Calculations on the reaction O-[C3H9Si]* + HfCl4 → O-HfCl3* + [C3H9Si]Cl at a full inhibitor layer of (dimethylamino)trimethylsilane (bound by SiMe3(NMe2) + H* → SiC3H9* + C2H7N; 2.7 per nm²) on OH-terminated a-MoO3 (4.1 OH/nm²) as a model for molybdenum native oxide (lateral cell area: 1.46 nm²) with r²SCAN+rVV10 (remark: an unconfirmed saddle; one patch of a glass that a learned potential made) yield a Si–Cl distance between the reacting atoms in the transition state of 2.65 Å, a Hf–O distance between the reacting atoms in the transition state of 3.84 Å, a Si–O distance between the reacting atoms in the transition state of 1.94 Å and a Hf–Cl distance between the reacting atoms in the transition state of 2.49 Å.
Calculations on the reaction O-[C3H9Si]* + HfCp2Cl2 → O-Hf(C5H5)2Cl* + [C3H9Si]Cl (HfCp2Cl2 = dichlorobis(cyclopentadienyl)hafnium) at a full inhibitor layer of (dimethylamino)trimethylsilane (bound by SiMe3(NMe2) + H* → SiC3H9* + C2H7N; 2.8 per nm²), less one molecule per cell, on amorphous SiO2 with 4.1 OH per nm² (1.45 nm² cell) with r²SCAN+rVV10 (remark: one patch of a glass that a learned potential made; the slab has a lower form) yield a Si–Cl distance between the reacting atoms in the transition state of 2.45 Å, a Hf–O distance between the reacting atoms in the transition state of 2.49 Å, a Si–O distance between the reacting atoms in the transition state of 2.24 Å and a Hf–Cl distance between the reacting atoms in the transition state of 2.57 Å.
With r²SCAN+rVV10, we obtain for the reaction O-[C3H9Si]* + MoOCl4 → O-MoOCl3* + [C3H9Si]Cl at a full inhibitor layer of (dimethylamino)trimethylsilane (bound by SiMe3(NMe2) + H* → SiC3H9* + C2H7N; 2.7 per nm²), less one molecule per cell, on a-Al2O3 (7.2 OH/nm²) (lateral cell area: 1.11 nm²) (remark: one patch of a glass that a learned potential made; the slab has a lower form) a Si–Cl distance between the reacting atoms in the transition state of 2.52 Å, a Mo–O distance between the reacting atoms in the transition state of 1.97 Å, a Si–O distance between the reacting atoms in the transition state of 1.98 Å and a Mo–Cl distance between the reacting atoms in the transition state of 2.54 Å.
With r²SCAN+rVV10, we obtain for the reaction O-[C3H9Si]* + HfCp2Cl2 → O-Hf(C5H5)2Cl* + [C3H9Si]Cl (HfCp2Cl2 = dichlorobis(cyclopentadienyl)hafnium) at a full inhibitor layer of (dimethylamino)trimethylsilane (bound by SiMe3(NMe2) + H* → SiC3H9* + C2H7N; 2.5 per nm²) on a-HfO2 (6.7 OH/nm²) (lateral cell area: 1.19 nm²) (remark: an unconfirmed saddle; one patch of a glass that a learned potential made) a Si–Cl distance between the reacting atoms in the transition state of 2.52 Å, a Hf–O distance between the reacting atoms in the transition state of 2.67 Å, a Si–O distance between the reacting atoms in the transition state of 1.94 Å and a Hf–Cl distance between the reacting atoms in the transition state of 2.53 Å.
Calculations on the reaction O-[C4H12NSi]* + HfCl4 → O-HfCl3* + [C4H12NSi]Cl* at a full inhibitor layer of bis(dimethylamino)dimethylsilane (bound by SiMe2(NMe2)2 + H* → SiC4H12N* + C2H7N; 2.0 per nm²), less one molecule per cell, on a-TiO2 (4.1 OH/nm²) (lateral cell area: 1.46 nm²) with r²SCAN+rVV10 (remark: one patch of a glass that a learned potential made) yield a Si–Cl distance between the reacting atoms in the transition state of 2.34 Å, a Hf–O distance between the reacting atoms in the transition state of 2.05 Å, a Si–O distance between the reacting atoms in the transition state of 2.08 Å and a Hf–Cl distance between the reacting atoms in the transition state of 2.64 Å.
With r²SCAN+rVV10, we obtain for the reaction O-[C3H9Si]* + MoCl5 → O-MoCl4* + [C3H9Si]Cl at a full inhibitor layer of (dimethylamino)trimethylsilane (bound by SiMe3(NMe2) + H* → SiC3H9* + C2H7N; 2.8 per nm²) on model native oxide of Cu: Cu2O(100), bridging OH coverage 5.6 per nm² (lateral cell area: 1.43 nm²) (remark: an unconfirmed saddle) a Si–Cl distance between the reacting atoms in the transition state of 2.36 Å, a Mo–O distance between the reacting atoms in the transition state of 2.03 Å, a Si–O distance between the reacting atoms in the transition state of 2.07 Å and a Mo–Cl distance between the reacting atoms in the transition state of 2.43 Å.
Calculations on the reaction O-[C3H9Si]* + MoCl5 → O-MoCl4* + [C3H9Si]Cl at a full inhibitor layer of (dimethylamino)trimethylsilane (bound by SiMe3(NMe2) + H* → SiC3H9* + C2H7N; 2.7 per nm²) on amorphous WO3 with 4.1 OH per nm² (a model of tungsten's native oxide) (1.46 nm² cell) with r²SCAN+rVV10 (remark: a surface atom is drawn up, over an unknown barrier; an unconfirmed saddle; one patch of a glass that a learned potential made) yield a Si–Cl distance between the reacting atoms in the transition state of 2.60 Å, a Mo–O distance between the reacting atoms in the transition state of 1.97 Å, a Si–O distance between the reacting atoms in the transition state of 2.06 Å and a Mo–Cl distance between the reacting atoms in the transition state of 2.36 Å.